DFT results

Ga3N2As (space group Imm2, #44)
functional: PBEsol
a-axis lattice constant: 3.432 Å
unit cell dimension b: 10.38 Å
unit-cell parameter c: 4.862 Å
ρ: 5.984 g/cm3
mean nearest-neighbour distance: 2.035 Å
shortest interatomic contact: 1.967 Å